DFT results

monoclinic HfO2 (P21/c), Al on Hf's site, net spin 2 μB at charge +1 and 1 μB at charge 0 by HISS + one-dimensional multiphonon theory with HSE06 coupling (remark: the same atoms are lower as another defect; the host also self-traps holes; near or past the s-wave limit, so it only shows fast capture; such values missed their lab check badly, and real capture can be far faster) → direct MPE hole capture cross section at 300 K (initial charge 0) 9e-15 cm²